DFT-HSE06 run on c-silicon, pair made of substitutional C and N at an interstitial site, charge 0, spin 1/2, about C1 symmetry, nucleus: C with 4 Si at 1.91 to 2.01 Å, part of the defect, 1.91 Å from the atom with the most spin finished: principal ¹³C hyperfine coupling constant of smallest magnitude = 28.9 MHz, intermediate-magnitude principal value of the ¹³C hyperfine tensor = 29.4 MHz, ¹³C hyperfine tensor eigenvalue with the largest absolute value = 36.7 MHz, part of the ¹³C hyperfine constant a_iso due to core-electron spin polarization = -1.09 MHz
binary-encounter-Bethe (BEB) theory on Hartree-Fock orbitals with an ωB97M-V threshold run on gaseous W(CO)2(N2), name: dicarbonyl(dinitrogen)tungsten (remark: not checked against measurements; Hartree-Fock's electronic state may differ from DFT's) finished: 8 eV total electron ionisation (EI) cross-section = 0.133 Å², 10 eV total electron ionisation (EI) cross-section = 1.33 Å², 12 eV total electron ionisation (EI) cross-section = 2.46 Å², 15 eV total electron ionisation (EI) cross-section = 3.81 Å², 20 eV total electron ionisation (EI) cross-section = 6.29 Å², 30 eV total electron ionisation (EI) cross-section = 10.4 Å²
scalar-relativistic MP2 run on Na–Sr pair (neutral atoms, isolated), lowest electronic state found, unrestricted calculation (remark: unlike r2SCAN's) finished: number of spin-up minus spin-down electrons with the atoms 0.8 Å apart = 1
rev-vdW-DF2 on r2SCAN+rVV10 geometries run on one Sn atom on a substrate-free InSe single layer with an isolated Se vacancy in the uppermost Se plane (remark: not checked against measurements; a trap on the path costs more to leave; assumes that the spin changes freely) finished: through-layer migration barrier for an atom landing on the upper face, relative to its landing site = 1.75 eV, through-sheet diffusion barrier from below, starting at the landing site = 1.89 eV
PBEsol on HSE06 geometries run on SiO2 on Ge(001), model's 2 Ge atoms bonded to three Ge and one H in the Ge in a stack (remark: atoms' shifts narrowly missed their lab check; one small model of the interface) finished: site-averaged Ge 2p XPS binding energy shift from the mean peak position inside the Ge (initial-state approximation) = -0.17 eV, min. initial-state Ge 2p CLS (vs. Ge interior average) = -0.19 eV, highest Ge 2p binding energy shift in the initial-state approximation, referenced to the average inside the germanium = -0.16 eV
DFT-HSE06 run on N dangling bond (backed by three Ga) near the interface of Al₂O₃ on GaN(0001), N-face GaN(000-1)/Al₂O₃, interface no. 2, 1.2 Å on the GaN side (remark: one site in one model; this method failed its lab check on Si and SiC) finished: Franck–Condon (vertical) charge transition level, 0 → -1, above the GaN valence band edge = 2.11 eV, E(q = -1, geometry of q = 0) − E(q = -1, relaxed geometry) = 0.83 eV, Franck–Condon (vertical) charge transition level, -1 → 0, above the GaN valence band edge = 0.50 eV, E(q = 0, geometry of q = -1) − E(q = 0, relaxed geometry) = 0.78 eV, ΔQ (0/-1) = 2.1 amu^½ Å
harmonic transition-state theory on RPBE//rev-vdW-DF2 run on the reaction AlHF2* → AlHF* + F* on Ir(111) (remark: a bond is so stretched that an adsorbate may be little more than its pieces; the barrier may be too low, as DFT didn't follow the whole path; the barrier may be far too high, as the path may not begin at the reactant's lowest pose) finished: log10 of the forward rate constant in s⁻¹ at 200 °C = -15.4, log10 of the forward rate constant in s⁻¹ at 300 °C = -10.5, log10 of the forward rate constant in s⁻¹ at 400 °C = -7.1, lg(k_rev/s⁻¹) at 300 °C, site-normalised, unit coverages = -0.8
B3LYP-D4/C-PCM run on third transition state in the aqueous cleavage of the Si-O bond of Si(CH3)(OH)2-OSi(OH)3 (a cluster model of a low-k organosilicate) by HF2⁻, 3 further explicit waters, etchant at 1 mol/L, associative path; at this point: Si-O breaks finished: r(Si–O_leaving) = 2.245 angstrom, unsigned wavenumber of the imaginary mode = 102 cm-1
harmonic transition-state theory on r2SCAN+rVV10//rev-vdW-DF2 run on the reaction CHCCH* → CHC* + CH* on Rh(211) (remark: the same calculation in rev-vdW-DF2 missed its lab check on barriers; DFT didn't follow the whole path; the slab's lower magnetic state isn't used) finished: log10 of the forward rate constant in s⁻¹ at 200 °C = 7.1, log10 of the forward rate constant in s⁻¹ at 300 °C = 8.1, log10 of the forward rate constant in s⁻¹ at 400 °C = 8.9, lg(k_rev/s⁻¹) at 300 °C, site-normalised, unit coverages = 0.1
r2SCAN + Boltzmann transport with a constant mean free path run on La-Sn compound La₃Sn₅ in Cmcm, after r2SCAN structural relaxation, unit cell with b < a < c (remark: not checked against measurements) finished: transverse orbital magnetoresistance Δρ/ρ at Bλ = 100 T nm (averaged over three axes) = 4.7 %, transverse orbital magnetoresistance Δρ/ρ at Bλ = 1000 T nm (averaged over three axes) = 87 %, longitudinal orbital MR (three-axis average, field × mean free path = 100 T nm) = 2.7 %, longitudinal orbital MR (three-axis average, field × mean free path = 1000 T nm) = 39 %
RPBE run on P substituting for Al at the coincidence interface of NiAl(110) with Si-terminated 3C-SiC(111), one solute atom per 1.16 nm², matched at 10:14 surface cells, rotated by 10.9°, SiC strained by 1.4% and -0.6% (remark: the same calculation in r2SCAN missed its lab check; an idealized interface, with no sites tried inside the SiC; includes a transfer of charge that parted faces wouldn't have) finished: ΔW_sep per solute atom (Rice-Wang), solute on the SiC fracture surface, negative for embrittlement = -0.07 eV
B2GP-PLYP-D3(BJ)//ωB97X-D3(BJ) run on I⁻ production by DEA to gas-phase GeCl₃I with GeCl₃ as the neutral fragment (remark: not checked against measurements) finished: 0 K thermochemical threshold energy = -0.35 eV
scalar-relativistic MP2 run on Cl–Sb pair (neutral atoms, isolated), lowest potential curve found, separated-atom asymptote set to zero (remark: not checked against measurements) finished: pair interaction energy at an interatomic distance of 1.5 Å = 17.55 eV, pair interaction energy at an interatomic distance of 1.6 Å = 10.09 eV, pair interaction energy at an interatomic distance of 1.8 Å = 1.795 eV, pair interaction energy at an interatomic distance of 2 Å = -1.635 eV, pair interaction energy at an interatomic distance of 2.2 Å = -2.800 eV
DFT-r2SCAN run on monoclinic hafnium oxide, Au atom occupying a Hf lattice site, charge state -1 (remark: such values missed their lab check) finished: initial-state O 1s BE shift vs. pristine bulk (one atom at 3.0 Å from the defect center, highest-valued of 3 distinct environments there) = -0.08 eV, initial-state O 1s core-level shift ΔEB with respect to the perfect crystal for the atom at 3.1 Å from the defect centre = -0.12 eV
rev-vdW-DF2//r2SCAN+rVV10 run on (-111) surface of monoclinic ZrO₂, bare at first, then loaded with 3.0 HBr per nm², surface unit cell of 1.33 nm² (remark: a rebuilt layer, which a real surface needn't reach) finished: surface-modification-induced change in vacuum level relative to the electrostatic potential at the slab center = 0.44 eV
PBEsol (partly with r2SCAN force constants) + T-matrix and Boltzmann transport run on bixbyite indium oxide, Nb atom occupying an In lattice site, In position of site symmetry C2, defect charge +2, defect density 1E20/cm³, electron-phonon scattering not included (remark: the same calculation in r2SCAN missed its lab check on dopants that give free carriers) finished: κL (300 K, defect mass perturbation only) = 12.7 W m-1 K-1
DFT-r2SCAN run on amorphous InGaZnO₄ (a-InGaZnO₄), In atom (bonded to 6 O; 2.76 Å from the defect) at interstitial H (charge -1; as a hydroxyl; nearest metals In at 2.5 Å, Ga at 2.6 Å, Ga at 2.7 Å, In at 2.8 Å and Ga at 2.9 Å) (remark: such values missed their lab check, which had only other elements; a learned potential made the glass; metals trap two of the electrons, and in HSE06 such forms are almost never as stable as charge +1) finished: ¹¹⁵In quadrupolar coupling constant C_Q = -79 MHz, asymmetry parameter η of the electric field gradient tensor = 0.48
RPBE + dilute-defect thermodynamics run on Os-Al compound Os₂Al₃ in I4/mmm, native Os interstitial (remark: not checked against measurements) finished: low-T effective defect formation energy, E_f^eff, for the on-stoichiometry crystal = 6.47 eV
r2SCAN on r2SCAN+rVV10 geometries run on freestanding (100)-oriented Hf₀.₅Zr₀.₅O₂ thin film 4 cation layers thick, cut from the ferroelectric orthorhombic Pca2_1 phase, polar axis: c, ordering: alternate Hf and Zr planes, adsorbate loading per face: 2 H₂O per 26 Å² (remark: not checked against measurements) finished: E_rel w.r.t. monoclinic P21/c bulk and H₂O(g) at 0 K = 18.0 meV per cation, bulk energy of the parent phase with respect to monoclinic P21/c bulk = 54.6 meV per cation
HSE06-D3(BJ)//r2SCAN+rVV10 run on (101)-oriented α-cristobalite SiO₂ with 4.9 single surface silanol groups per square nanometer, etch step (*O)3Ti(OH) + HF(g) + H2O(g) → (*O)3TiF + H2O(g) + H2O(g) (HF replacing OH, with H2O as the proton's relay; Ti in place of the reacting Si atom), 1.63 nm² supercell (remark: r2SCAN+rVV10 missed its lab check on barriers; a barrierless path may exist; a higher saddle may lie on the way; the saddle covers only a later part of the step) finished: ΔE‡ relative to the initial state of the path = 0.07 eV, TS energy relative to isolated reactants = -1.51 eV, ΔE_overall (maximum of later-state minus earlier-state energy, incl. desorption) = 1.31 eV
r2SCAN+rVV10 on r2SCAN geometries run on an extra La atom in hydrogenated amorphous silicon, with 10% H, mean over cells' lowest sites (remark: not checked against measurements; a learned potential made the glass) finished: (+/3+) charge transition level above the VBM = 0.07 eV
CCSD(T)//ωB97X-D3(BJ) run on gas-phase dissociation AlH2(NEtMe2) → AlH2 + NEtMe2 (remark: not checked against measurements) finished: BDE(0 K) = 1.22 eV
detailed balance with unit sticking on rev-vdW-DF2 run on BH2N(CH3)2 adsorbed on Mo(110) (remark: this method missed its lab check on binding energies) finished: log10 of the desorption rate constant in s⁻¹ at 200 °C = -8.4, log10 of the desorption rate constant in s⁻¹ at 300 °C = -3.8, log10 of the desorption rate constant in s⁻¹ at 400 °C = -0.6
r2SCAN+rVV10 run on pseudomorphic Ir film on TiN(111), with the next N layer fully replaced by O, 2 ML thick (remark: an idealized termination) finished: electronic work function (EWF) = 5.44 eV, d_min(first layer–O_sub) = 2.09 angstrom, Bader charge per atom in the first layer = 0.25 e, magnitude of the topmost atomic layer's Hirshfeld magnetic moment per atom (spin only) = 0.84 μB, d-band center (εd) of the topmost layer relative to EF = -2.13 eV